First-principles data

Within HSE, a pair made of an O-site vacancy and Al-site Mg in rhombohedral perovskite LAO (ground-state configuration in each charge state) (remark: rough, as the host's stress is far from linear; not checked against measurements) is found to have a pressure coefficient of ε(0/-1) − E<sub>V</sub> of 2 meV/GPa and a pressure coefficient of the (0/-1) transition level relative to the conduction band, as depth below the CBM of -11 meV/GPa.
Within harmonic transition-state theory on RPBE//rev-vdW-DF2, O<sub>2</sub>(ad) → 2 O(ad) on the hfac-precovered Ir(111) surface, 1.9 hfac per nm² (1.61 nm² cell, hfac: hexafluoroacetylacetonate) (remark: any barrier to entering the layer is left out) is found to have a log10(reaction probability per collision from the gas) at 300 °C, site blocking by the layer ignored of -0.6.
A pair made of Al-site Zn and Al-site Y in corundum (aluminum oxide) (charge 0, spin 1/2, about C1 symmetry, nucleus: Al with 6 O at 1.84 to 1.98 Å, 1.87 Å from the atom with the most spin) was studied in HSE, where its ²⁷Al C<sub>Q</sub> equals -2.12 MHz, its quadrupole asymmetry parameter equals 0.63, its Voronoi spin population of the atom equals -0.007 electrons, its s contribution to the site's PAW-sphere spin magnetisation equals -0.002 electrons, its site-projected net spin of p character (PAW sphere) equals -0.004 electrons and its N<sub>d</sub>↑ − N<sub>d</sub>↓ in the atom's PAW sphere equals -0.001 electrons.
Within r²SCAN, an O atom (bonded to 3 Ga; 3.59 Å from the defect) at interstitial H (charge +1; as a hydroxyl; nearest metals Ga at 2.3 Å, Ga at 2.5 Å, In at 2.5 Å, Ga at 2.6 Å and Ga at 3.0 Å) in In-Ga-O in the amorphous phase (In:Ga at. ratio 1:5) (remark: such values missed their lab check; a learned potential made the glass) is found to have a NQCC C_Q for ¹⁷O of 5.11 MHz and a η (EFG) of 0.05.
Within PBEsol on HSE06 geometries, an O vacancy with added F (charge +1; 2.8 Å into the amorphous In3GaZn2O8 from the interface; nearest its centre are F at 0.0 Å, In at 2.1 Å and Ga at 2.2 Å) in a stack of all-amorphous HfO<sub>2</sub>-on-In<sub>3</sub>GaZn<sub>2</sub>O<sub>8</sub> stack (remark: atoms' shifts narrowly missed their lab check; one small model of the interface) is found to have an initial-state In 3d XPS shift produced by the defect at a single atomic site 2.1 Å from its center of 0.53 eV, an initial-state Ga 2p XPS shift produced by the defect at a single atomic site 2.2 Å from its center of 0.47 eV, an initial-state In 3d XPS shift produced by the defect at a single atomic site 2.3 Å from its center of 0.33 eV, an initial-state Ga 2p XPS shift produced by the defect at a single atomic site 2.4 Å from its center of 0.42 eV, an initial-state O 1s XPS shift produced by the defect at a single atomic site 2.5 Å from its center of 0.60 eV and an initial-state O 1s XPS shift produced by the defect at a single atomic site 2.6 Å from its center of 0.39 eV.
the gas-phase reaction HfCl<sub>4</sub> + CH<sub>3</sub>SH → Hf(CH<sub>3</sub>S)Cl<sub>3</sub> + HCl was studied in PW6B95-D3(BJ)//ωB97X-D3(BJ) (remark: the same calculation in ωB97M-V missed its lab check on transition metals' reaction enthalpies), where its heat of reaction ΔH at 298 K equals 62.0 kJ/mol.
Li on Ga's site next to interstitial F in wurtzite GaN (space group P63mc) (net spin 1 μB at charge -2 and 0 μB at charge -3) was studied in r²SCAN (remark: the pair isn't bound at some charges; the carrier changes its orbital on the way; such barriers missed their lab check, and real ones can be far lower), where its classical electron capture barrier at charge -2 from the configuration coordinate diagram equals 0.06 eV, its non-radiative electron-capture barrier by Marcus theory, starting from charge state -2 equals 0.03 eV and its nonradiative hole capture barrier in the Marcus approximation, charge state -3 before capture equals 0.29 eV.
Within r²SCAN, an O atom (bonded to 3 In and 1 Ga; 3.27 Å from the defect) at an O vacancy holding one H (charge -1; as H on metal; the missing O was bonded to 1 In, 2 Ga and 1 Zn; nearest metals Ga at 1.8 Å, In at 1.9 Å, Ga at 2.3 Å, Zn at 2.3 Å and Ga at 3.5 Å) in amorphous InGaZnO_x (In/Ga/Zn molar ratio 3/2/1) (remark: not checked against measurements; a learned potential made the glass; metals trap two of the electrons, and in HSE06 such forms are almost never as stable as charge +1; without the cell's charged background, about 0.2 eV higher per unit of positive charge; with the core hole its sign may differ) is found to have an initial-state oxygen 1s core-electron binding energy minus its mean value in the film without defects of -0.01 eV and an O 1s binding energy shift in the initial-state approximation, relative to the same atom without the defect of -0.22 eV.
the splitting of adsorbed SiHI<sub>3</sub> into adsorbed SiI<sub>3</sub> and one hydrogen adatom on the silicon-terminated (10-11) plane of hexagonal MoSi<sub>2</sub> was studied in harmonic transition-state theory on RPBE//rev-vdW-DF2 (remark: the surface itself rearranges; an adsorbate has partly split; the saddle is mainly another motion than the bond's breaking; further bonds break past the saddle), where its log₁₀(k_−1/s⁻¹), reverse step, per site with θ = 1 for each reacting adsorbate, T = 300 °C equals 3.8.
Within TASK on r2SCAN+rVV10 geometries, 2H-MoTe<sub>2</sub> (space group P63/mmc) with W replacing 4.17% of the Mo atoms (5.4×10²⁰ cm⁻³) (periodically doped bulk layered solid, neutral dopants, cell held at the pristine r2SCAN+rVV10 size and shape, no spin-orbit interaction) (remark: not checked against measurements) is found to have a number of mobile carriers per dopant in the bands of the host of 0.00.
A surface Si atom (bonded to Si and 2 Ge, and to F of the adsorbate; 0.5 Å below the adsorbate-free surface's top heavy atom; one of 2 alike) beside reacted ClF3 (split into Cl (on Ge) and 3 × F (on Si)) on uncovered (100) face of Si<sub>0.5</sub>Ge<sub>0.5</sub>, reconstructed into asymmetric dimers with primitive (2×2) periodicity (coverage 0.82 × 10¹⁴ cm⁻²) was studied in r2SCAN on r2SCAN+rVV10 geometries (remark: one random arrangement of the alloy; other products may be lower), where its net Bader charge of the silicon atom in the ground state equals 0.96 e, its final-state Bader charge of Si, including the core-hole charge equals 0.21 e and its initial-state ΔBE(Si 2p3/2) range across like atoms (max − min) equals 0.17 eV.
An O atom (of a hydroxyl; neighbours Ga at 1.99 Å (which has 5 O), Zn at 2.25 Å (4 O), In at 2.28 Å (6 O); H at 1.003 Å; 1.0 Å from the defect) at interstitial H (charge +1; as a hydroxyl; nearest metals Zn at 2.3 Å, In at 2.4 Å, Ga at 2.6 Å, In at 2.6 Å and Ga at 2.8 Å) in amorphous In-Ga-Zn oxide (In:Ga:Zn = 1:2:1) (1 eV broadening, energy scale calibrated to ZnO's measured peak) was studied in r2SCAN with a full core hole (remark: not checked against measurements; a learned potential made the glass), where its O K-edge XANES peak height (absolute cross section, peak 1 of 3) equals 1.13 Mb, its σ<sub>peak</sub> (O K-edge, 2nd of 3 peaks) equals 1.38 Mb and its oxygen K-edge X-ray absorption cross section at peak 3 of 3 equals 0.46 Mb.
Within r²SCAN, an In atom (bonded to 4 O and 1 H; to 6 O without the defect; 1.93 Å from the defect) at interstitial H (charge -1; as H on metal; nearest metals In at 1.8 Å, In at 1.9 Å, In at 2.9 Å, In at 3.0 Å and Ga at 3.7 Å) in amorphous In-Ga oxide (In:Ga = 2:1) (remark: not checked against measurements; a learned potential made the glass; usually not the lowest form at this charge; without the cell's charged background, about 0.2 eV higher per unit of positive charge; with the core hole its sign may differ) is found to have an initial-state indium 1s core-electron binding energy minus its mean value in the film without defects of 0.44 eV and an In 1s binding energy shift in the initial-state approximation, relative to the same atom without the defect of -0.18 eV.
Within PBEsol ΔSCF on r2SCAN+rVV10 geometries, a surface Al atom (bonded to 3 N and F; 1.8 Å below the adsorbate-free surface's top heavy atom; one of 2 alike) beside intact adsorbed MeOH on F-covered AlN(0001) (3 F per 4 topmost Al) (coverage 1.00 × 10¹⁴ cm⁻²) (remark: its lab check passed, but had no case like this; the slab has an unscreened polarization field; the slab's own field lowers the top's lines by roughly 0.55 eV against the substrate's; its calibration, in a metal, may not carry over; a bond of the surface opens) is found to have an E<sub>B</sub>(Al 2p3/2) (adsorbate-free surface E<sub>vac</sub> = 0, calibrated to one experimental line) of 80.83 eV.
An O atom (bonded to 1 In and 2 Ga; to 1 In and 3 Ga without the defect; 3.62 Å from the defect) at an O vacancy (charge 0; the missing O was bonded to 2 In and 1 Ga; nearest metals Ga at 1.4 Å, In at 2.1 Å, In at 2.5 Å, Ga at 2.9 Å and Ga at 3.3 Å) in In-Ga-O in the amorphous phase (In:Ga at. ratio 1:2) was studied in r²SCAN (remark: not checked against measurements; a learned potential made the glass; with the core hole its sign may differ), where its initial-state oxygen 1s core-electron binding energy minus its mean value in the film without defects equals -0.40 eV and its O 1s binding energy shift in the initial-state approximation, relative to the same atom without the defect equals -0.51 eV.
Within GGA-PBEsol, Pt in an interstitial position in indium phosphide (charge state q = 0) (remark: from a small supercell, whose images affect the defect strongly; rough, as an atom is too loosely held to be harmonic) is found to have a minimum principal value of the onsite force-constant tensor Φ<sub>ii</sub> of the platinum atom of 2.5 eV/Å², a Pt self-force constant in the principal direction of intermediate stiffness of 4.8 eV/Å² and an on-site spring constant k<sub>max</sub> of platinum in the direction of greatest stiffness of 4.8 eV/Å².
Within HSE, Zr-site Be in monoclinic zirconium dioxide (space group P2<sub>1</sub>/c, no. 14) (charge -1, spin 1/2, about C1 symmetry, nucleus: Zr with 7 O at 2.03 to 2.29 Å, 4.25 Å from the atom with the most spin) (remark: this charge is never the stable one; the isotropic part is numerically unsure by about 3 MHz; the isotropic part lacks core polarization) is found to have an isotropic component of the ⁹¹Zr hyperfine tensor of -25.4 MHz.
Within r2SCAN+rVV10, the band of the rock of NH2 bonded to two Hf (one mode per cell) at the reacting site after the step N-H* + MoO2Cl2 → N-MoO2Cl* + HCl on monoclinic HfO<sub>2</sub>(001) surface after amination, with 3.8 bridging NH<sub>2</sub> per nm² and 3.8 bridging OH per nm² (slab model with a cell area of 1.1 nm²) (remark: not checked against measurements; the product may have lower forms) is found to have a surface-normal component of the infrared intensity per cell of 3.0 km/mol.
Within PBEsol ΔSCF on r2SCAN+rVV10 geometries, a C atom (bonded to H and 2 C, and to Zn of the surface) of intact adsorbed Pt(MeCp)Me3 on amorphous InGaZnO<sub>4</sub> bearing 6.9 OH groups per square nanometer (coverage 0.86 × 10¹⁴ cm⁻²) (remark: not checked against measurements; one small patch, and a learned potential made the glass; the surface is metastable, as it has a lower form; partly dissociated, with a bond stretched by over 18%; a bond of the surface opens) is found to have a core-level C 1s binding-energy shift (relative to C bonded to H, 2 C and Pt in gaseous Pt(MeCp)Me3, 1.41, 1.43 and 2.33 Å from its heavy neighbours) of -1.46 eV.
Within binary-encounter-Bethe (BEB) theory on G0W0 levels//ωB97X-D3(BJ), gaseous GeH3(NEtMe) (name: (ethylmethylamino)germane) (remark: this method missed its lab check) is found to have a σ<sub>max</sub> (total electron-impact ionization) of 16.1 Å².
Within transition-state theory on RPBE//r2SCAN+rVV10, the etch step *AsH2 + *AsH → *As + AsH3(g) (AsH3 forming from AsH2 and a neighbouring AsH; once the site has reacted with 3 HBr) on bare In0.5Ga0.5As(110) (1.46 nm² cell) (remark: not checked against measurements; a higher saddle may lie on the way; the alloy is an ordered stand-in; the initial surface may have a lower form) is found to have a log10(k/s⁻¹) for barrier crossing at 25 °C of -11.8, a log10(k/s⁻¹) for barrier crossing at 250 °C of -0.8 and a log10(k/s⁻¹) for barrier crossing at 600 °C of 5.1.
An In atom (bonded to 6 O; 3.51 Å from the defect) at an O vacancy (charge +2; the missing O was bonded to 3 In and 1 Ga; nearest metals In at 2.1 Å, Ga at 2.4 Å, In at 2.5 Å, In at 2.7 Å and Ga at 3.3 Å) in In-Ga-O in the amorphous phase (In:Ga at. ratio 3:1) was studied in LAK on r2SCAN geometries (remark: such values missed their lab check, which had only other elements; a learned potential made the glass), where its ¹¹⁵In NQCC (C_Q) equals -230 MHz.
Within harmonic transition-state theory on RPBE//rev-vdW-DF2, the reaction Si2H6* → 2 SiH3* on Ni/Si-terminated NiSi(111) precovered with 0.6 iPr-dad per nm² (1.54 nm² cell, iPr-dad: 1,4-diisopropyl-1,4-diazabutadiene) (remark: an adsorbed state may be short-lived; the reactant is unbound in this method, so this means little) is found to have a lg(k<sub>fwd</sub>/s⁻¹) at 200 °C of 6.7, a lg(k<sub>fwd</sub>/s⁻¹) at 300 °C of 7.8 and a lg(k<sub>fwd</sub>/s⁻¹) at 400 °C of 8.5.
Si–Si oxidation by HO<sub>2</sub>⁻(aq) in silicon modeled as the SiH(SiH<sub>3</sub>)<sub>2</sub>-SiH<sub>3</sub> cluster (1 mol L⁻¹ etchant, stepwise oxidation mechanism, no extra explicit waters) was studied in PBE0-D3(BJ)/SMD//B3LYP-D4 (remark: this method missed its lab check; no saddle was found, so a constrained structure stands in for it; in ωB97M-V/SMD it lies below a neighboring minimum, so is no barrier from that side; with so few waters the separated reactants lie too high, so the etchant seems too reactive), where its free energy of the Si–O bond-forming transition state TS1 relative to the isolated reactants at 25 °C equals 25.0 kJ/mol.
An O atom (bonded to 2 Ga and 1 Zn; 2.78 Å from the defect) at interstitial H (charge +1; as a hydroxyl; nearest metals Zn at 2.3 Å, Ga at 2.4 Å, Zn at 2.5 Å, Ga at 2.6 Å and Zn at 3.1 Å) in amorphous In-Ga-Zn oxide (In:Ga:Zn = 1:1:4) was studied in r²SCAN (remark: not checked against measurements; a learned potential made the glass; includes a lasting rearrangement of the glass; without the cell's charged background, about 0.2 eV higher per unit of positive charge; with the core hole its sign may differ), where its initial-state oxygen 1s core-electron binding energy minus its mean value in the film without defects equals 0.50 eV and its O 1s binding energy shift in the initial-state approximation, relative to the same atom without the defect equals 0.09 eV.
Within ωB97M-V/SMD//B3LYP-D4, the second transition state in the aqueous cleavage of the Si-O bond of SiF3-OB(OH)2 (a cluster model of borosilicate glass) by acid hydrolysis with H3O⁺ (3 further explicit waters, etchant at 1 mol/L, associative path; at this point: H transfer) is found to have a Wiberg index of the scissile Si–O bond to the leaving group of 0.67, an IAO partial charge of the central Si of 2.05 e and a q<sub>IAO</sub>(leaving O) of -0.88 e.
Within r²SCAN, interstitially incorporated Ni in amorphous La<sub>2</sub>Si<sub>2</sub>O<sub>7</sub> (total charge 0, sample mean over the set of cells) (remark: not checked against measurements; a learned potential made the glass) is found to have a barrier to diffuse 10 Å from its lowest-energy site of 1.82 eV.
Within DD-r2SCAN, C-site Cl in 3C-silicon carbide (net magnetization 0 μB (q = +3), 1 μB (q = +2)) (remark: such values missed their lab check) is found to have an E(q = +3, R<sub>eq</sub> of q = +2) − E(q = +3, R<sub>eq</sub> of q = +3) of 0.14 eV, a dimensionless Huang–Rhys coupling constant S for the defect relaxing in charge state +3 from its charge +2 geometry of 1.5, an effective phonon energy at charge +3, +3/+2 configuration coordinate of 72 meV, an E(q = +2, R<sub>eq</sub> of q = +3) − E(q = +2, R<sub>eq</sub> of q = +2) of 0.14 eV, a dimensionless Huang–Rhys coupling constant S for the defect relaxing in charge state +2 from its charge +3 geometry of 1.5 and an effective phonon energy at charge +2, +3/+2 configuration coordinate of 69 meV.
Within ωB97M-V/SMD//B3LYP-D4 with no outer waters, the aqueous conversion of [B(C6H5O7)(OH)]⁻ (tetrahedral, singlet, ligand bound by 1 alcohol O and 2 carboxyl O, protonated at carboxyl O) to [B(C6H6O7)(OH)2]⁻ (tetrahedral, singlet, ligand bound by 1 alcohol O and 1 carboxyl O, protonated at carboxyl O ×2) (balanced by liquid water; ligand, in any protonation state: citrate) (remark: not checked against measurements) is found to have a standard Gibbs energy difference (products − reactants) at 25 °C of 30.0 kJ/mol.
an extra Ir atom in amorphous Na2Si2O5 (charge +2, Fermi level at mid-gap, mean over cells' lowest sites) was studied in HSE06 on r2SCAN geometries (remark: not checked against measurements; a learned potential made the glass), where its incorporation energy relative to an isolated Ir atom equals -3.79 eV.
a supported Au_5 cluster on bare RuO<sub>2</sub>(110) (most favorable adsorption geometry found, cluster unreacted with the surface) was studied in GGA-PBEsol (remark: the same calculation in r2SCAN+rVV10 missed its lab check; the slab's magnetism may be an artefact), where its energy gain per atom on clustering of isolated adatoms (positive if clustering is favorable) equals 1.06 eV, its adatom detachment energy (one atom, final state an isolated adatom) equals 1.40 eV, its excess energy per atom relative to the bulk metal equals 0.80 eV, its mean adsorption energy per atom relative to free atoms (positive = exothermic) equals 2.94 eV and its energy to split into supported clusters of 3 and 2 atoms equals 0.93 eV.
Within GGA-PBEsol, Ruddlesden-Popper Sr5Hf4O13 (stress-free, space group Cmc21, the ideal Ruddlesden-Popper cell's axes a ≤ b) (remark: the same calculation in r2SCAN+rVV10 missed its lab check) is found to have a soft-mode frequency ω<sub>s</sub> in the a direction of 128 cm-1, a soft phonon frequency for polarization along b of 128 cm-1, a soft TO mode frequency for E ∥ c of 223 cm-1, a soft-mode fraction of the ionic dielectric tensor component ε<sub>ion</sub>,aa of 0.13, a soft-mode share of the b-axis lattice permittivity of 0.13 and a soft-mode share of the c-axis lattice permittivity of 0.13.